1. hexagonal CuInTi in P6$_{3}$/mmc: MACE-MPA-0 (machine-learned potential) elastic tensor component C$_{44}$ 45.29 GPa, Voigt-Reuss-Hill Poisson ratio ν$_{VRH}$ 0.285, polycrystalline longitudinal sound velocity 4.680 km/s, transverse elastic wave velocity in the polycrystal 2.568 km/s, Θ$_{D}$ (elastic) 332.9 K
2. trigonal N$_{2}$Sc$_{3}$ in P-3m1: PET-OMAD-S (machine-learned potential) elastic tensor component C$_{44}$ 33.80 GPa, Voigt-Reuss-Hill Poisson ratio ν$_{VRH}$ 0.280, polycrystalline longitudinal sound velocity 7.315 km/s, transverse elastic wave velocity in the polycrystal 4.046 km/s, Θ$_{D}$ (elastic) 561.2 K